Calculated properties

r²SCAN run on Al4CON2(101) surface [No. 121], half a plane of O termination above Al finished: averaged surface energy E_surf = 2.70 J/m^2, empty surface state depth below EC = 0.81 eV, isotropic part of the mean tensile surface stress = -2.2 N/m
r²SCAN run on B2 MgAg(100) surface [No. 221], Mg termination above Ag and, on the other side, Ag termination above Mg finished: averaged surface energy E_surf = 1.10 J/m^2, isotropic part of the mean tensile surface stress = 0.7 N/m
r²SCAN run on La2Y3Pd2(20-1) surface [No. 12], half a plane of La termination above La and, on the other side, half a plane of La termination above Y finished: averaged surface energy E_surf = 0.95 J/m^2, isotropic part of the mean tensile surface stress = 0.2 N/m
r²SCAN run on LaAu3Ge(001) surface [No. 8], Au termination above La and, on the other side, 2 Au termination above Ge finished: averaged surface energy E_surf = 1.01 J/m^2, isotropic part of the mean tensile surface stress = 0.0 N/m
r2SCAN+rVV10 run on CuHgSCl(010) surface [No. 51], HgS termination above CuCl and, on the other side, CuCl termination above HgS finished: averaged surface energy E_surf = 0.35 J/m^2, isotropic part of the mean tensile surface stress = 0.3 N/m
r²SCAN run on CaIrIn2Ga2(101) surface [No. 51], Ga termination above Ca and, on the other side, Ca termination above Ga finished: averaged surface energy E_surf = 1.08 J/m^2, isotropic part of the mean tensile surface stress = 0.7 N/m
r²SCAN run on La11Y5O24(011) surface [No. 5], 3 O termination above 3 O and O and, on the other side, 3 O termination above 3 O and 6 O finished: averaged surface energy E_surf = 0.80 J/m^2, height of occupied surface states above the valence-band maximum (VBM) = 0.37 eV, isotropic part of the mean tensile surface stress = 0.4 N/m
r²SCAN run on BaCa14Mg(100) surface [No. 38], Ca termination above 2 Ca, Ca and BaCa2Mg and, on the other side, 4 Ca termination above Ca finished: averaged surface energy E_surf = 0.45 J/m^2, isotropic part of the mean tensile surface stress = 0.0 N/m
r²SCAN run on Cu6GeWS8(10-11) surface [No. 186], 2 S termination above Cu and, on the other side, 4 S termination above Cu2S2 finished: averaged surface energy E_surf = 0.52 J/m^2, height of occupied surface states above the valence-band maximum (VBM) = 0.54 eV, empty surface state depth below EC = 0.20 eV, isotropic part of the mean tensile surface stress = -0.6 N/m
r²SCAN run on Ca3Tl [Fm-3m], (111) surface, ending in Ca over Ca and Tl and, on the other side, ending in Ca over Tl finished: averaged surface energy E_surf = 0.47 J/m^2, isotropic part of the mean tensile surface stress = 1.9 N/m
r²SCAN run on GdNi3(0001) surface [No. 166], Ni termination above Gd and, on the other side, Gd termination above 3 Ni finished: averaged surface energy E_surf = 1.57 J/m^2, isotropic part of the mean tensile surface stress = 3.4 N/m
r2SCAN+rVV10 run on LuNb6Cl18 [R-3], (10-11) surface, ending in Cl over Lu and, on the other side, ending in Cl over 2 Cl finished: averaged surface energy E_surf = 0.37 J/m^2, isotropic part of the mean tensile surface stress = -0.1 N/m
r²SCAN run on B2 ScMg [Pm-3m], (100) surface, ending in Mg over Sc and, on the other side, ending in Sc over Mg finished: averaged surface energy E_surf = 1.12 J/m^2, isotropic part of the mean tensile surface stress = 1.5 N/m
r²SCAN run on Sr3EuRhO6(10-11) surface [No. 167], O termination above SrEu and, on the other side, Sr termination above O finished: averaged surface energy E_surf = 1.29 J/m^2, isotropic part of the mean tensile surface stress = 0.5 N/m
r2SCAN+rVV10 run on Zr5Te6(0001) surface [No. 164], 3 Te termination above 3 Te and 7 Zr and, on the other side, 3 Te termination above 7 Zr, 3 Te, 3 Te, 3 Te and Zr finished: averaged surface energy E_surf = 0.98 J/m^2, isotropic part of the mean tensile surface stress = 0.2 N/m
r²SCAN run on Ni8GeSi7(010) surface [No. 2], Ni termination above Si and Ge and, on the other side, Si termination above Ni, Ni, Si, Ni, Si and Ge finished: averaged surface energy E_surf = 1.83 J/m^2, isotropic part of the mean tensile surface stress = 2.3 N/m